amorphous SiO2 with 4.1 Si-CH3 groups/nm², reaction RuO4 → RuO4* (with its Ru=O added across a bond of the surface's Si, which opens), 1.45 nm² cell, gas at 10 Pa by transition-state theory on optB88-vdW//r2SCAN+rVV10 (remark: r2SCAN+rVV10 missed its lab check on sticking probabilities; a lower, reacted state exists; may include the release of crowding strain; one patch of a glass that a learned potential made; the slab may have a lower form; with estimated vibrations) => log10(k/s⁻¹) from the adsorbed state at 250 °C -6.1
amorphous Al2O3 with 7.2 OH per nm², reaction Mo(CO)6 → Mo(CO)5* + CO at a full inhibitor layer of aniline (bound by aniline + OH* → C6H6N* + H2O; 4.5 per nm²), 1.11 nm² cell, gas at 10 Pa by transition-state theory on optB88-vdW//r2SCAN+rVV10 (remark: not checked against measurements; from a constrained structure, not a true saddle; one patch of a glass that a learned potential made; the slab has a lower form; with estimated vibrations) => log10(k/s⁻¹) from the adsorbed state at 250 °C -62.7
clean Ru(0001) surface, reaction SiMe2(tBu)(NMe2) → SiMe2(tBu)* + NMe2* (SiMe2(tBu)(NMe2) = (tert-butyl)(dimethylamino)dimethylsilane), 1.01 nm² cell, gas at 10 Pa by transition-state theory on optB88-vdW//r2SCAN+rVV10 (remark: r2SCAN+rVV10 missed its lab check on sticking probabilities; a lower path may exist; crowded by its periodic images; with estimated vibrations) => log10(k/s⁻¹) from the adsorbed state at 250 °C 0.2
OH-terminated amorphous HfO2 (6.7 OH nm⁻²), reaction triazole → C2H2N3* + H* (by N-H scission; triazole = 1,2,4-triazole), 1.19 nm² cell, gas at 10 Pa by transition-state theory on optB88-vdW//r2SCAN+rVV10 (remark: r2SCAN+rVV10 missed its lab check on sticking probabilities; one patch of a glass that a learned potential made; with estimated vibrations) => log10(k/s⁻¹) from the adsorbed state at 250 °C 9.6
amorphous Si3N4 film surface with NH2 and NH site densities of 4.3 and 4.3 nm⁻², respectively, reaction [C2F3O2]* + Ru(EtCp)2 → EtCp* + [C2F3O2]Ru(EtCp) (Ru(EtCp)2 = bis(ethylcyclopentadienyl)ruthenium) at a full inhibitor layer of CF3COOH (bound by CF3COOH + NH2* → C2O2F3* + NH3; 3.4 per nm²), less one molecule per cell,, 1.16 nm² cell, gas at 10 Pa by transition-state theory on ωB97M-V//r2SCAN+rVV10 (remark: not checked against measurements; from a constrained structure, not a true saddle; its edge-sharing tetrahedra may be unusually reactive; one patch of a glass that a learned potential made; the slab has a lower form; with estimated vibrations) => log10(k/s⁻¹) from the adsorbed state at 250 °C -35.6
clean W(110) surface, reaction [C5H14NSi]* + HfCp(NMe2)3 → NMe2* + [C5H14NSi]Hf(C5H5)(NMe2)2* (HfCp(NMe2)3 = (cyclopentadienyl)tris(dimethylamido)hafnium) at a full inhibitor layer of (dimethylamino)trimethylsilane (bound by SiMe3(NMe2) → SiC5H14N* + ½ H2; 2.0 per nm²), 1.48 nm² cell, gas at 10 Pa by transition-state theory on optB88-vdW//r2SCAN+rVV10 (remark: not checked against measurements; from a constrained structure, not a true saddle; with estimated vibrations) => log10(k/s⁻¹) from the adsorbed state at 250 °C -20.3